## La8RhIn2 [C2/m]
r²SCAN results
remark: metallic, and in good metals electrons carry most of the heat
bulk over shear modulus: 2.82
longitudinal sound speed: 3.00 km/s
transverse sound speed: 1.47 km/s
mean sound speed: 1.65 km/s
Debye temperature: 155 K
minimum lattice thermal conductivity: 0.33 W/(m K)

## intermetallic BaAu$_{12}$ [I4/mmm]
r²SCAN results
remark: metallic, and in good metals electrons carry most of the heat
bulk over shear modulus: 6.79
longitudinal sound speed: 2.94 km/s
transverse sound speed: 1.03 km/s
mean sound speed: 1.17 km/s
Debye temperature: 129 K
minimum lattice thermal conductivity: 0.38 W/(m K)